Q: What does r2SCAN give for MgGa6Al (space group P4/mmm)?
A: The ρ_calc is 5.14 g/cm^3.

Q: What does r2SCAN give for Sr2ScPd3Sb4 (space group P-4m2)?
A: The ΔH_f is -0.92 eV per atom.

Q: What does r2SCAN give for Y4Cu3Ga (space group R-3m)?
A: The elastic modulus c11 is 121 GPa, the elastic modulus c12 is 54.3 GPa, the elastic modulus c13 is 46.3 GPa, the elastic modulus c33 is 124 GPa, the elastic modulus c44 is 33.0 GPa and the elastic modulus c14 is -6.1 GPa.

Task: estimate the r2SCAN with spin–orbit coupling result for C30H26F8S2 (space group P-1).
Answer: spin splitting of the valence band 0.00 meV, valence-band spin-splitting constant 0.00 eV Å, CB spin splitting 0.00 meV and spin-splitting parameter α of the conduction band 0.00 eV Å

Q: What does r2SCAN give for Zr6MnP2 (space group P-62m)?
A: The ΔH_f is -0.76 eV per atom.

Task: estimate the r2SCAN+rVV10 result for Na2LaAcSe4 (space group P2/m).
Answer: 5d orbital population per La atom (occupied states) 1.7, 4f orbital population per La atom (occupied states) 0.2, occupied La 4f band centre relative to the VBM -0.69 eV, 6d orbital population per Ac atom (occupied states) 1.8, 5f orbital population per Ac atom (occupied states) 0.5 and occupied Ac 5f band centre relative to the VBM -1.89 eV

Q: What does r2SCAN give for MgIn8 (space group I4/mmm)?
A: The N_5s(E_F) of In in states/(eV·In atom) is 0.12 and the N_5p(E_F) of In in states/(eV·In atom) is 0.24.

Q: What does r2SCAN give for Cr2Rh5 (space group C2/c)?
A: The closest Cr–Rh contact distance is 2.61 Å.

Task: estimate the r2SCAN result for La3Rh3Ga8 (space group Immm).
Answer: real part of the dielectric constant at a wavelength of 633 nm 1.9 and Im(ε) at 633 nm 26

Q: What does r2SCAN+rVV10 give for ordered K0.5Li0.5CuCl2 (space group I222)?
A: The electric field gradient V_zz at K is 0.73 ×10²¹ V/m², the electric field gradient asymmetry η at the potassium nucleus is 0.63, the unsigned quadrupole coupling constant (QCC) of K is 1.06 MHz, the highest K NQR frequency is 0.563 MHz, the electric field gradient V_zz at Li is -0.025 ×10²¹ V/m² and the electric field gradient asymmetry η at the lithium nucleus is 0.51.

Q: What does r2SCAN+rVV10 give for C4H4ClNOS (space group P21/c)?
A: The conduction-band effective mass at 19° from [10−1] is 1.8 mₑ, the conduction-band effective mass at 2° from [101] is 8.5 mₑ and the m_e*[010] is 18 mₑ.

Task: estimate the r2SCAN result for NbV2Co9 (space group P4/mmm).
Answer: N_4d(E_F) of Nb in states/(eV·Nb atom) 0.099, N_3d(E_F) of V in states/(eV·V atom) 0.22 and N_3d(E_F) of Co in states/(eV·Co atom) 0.65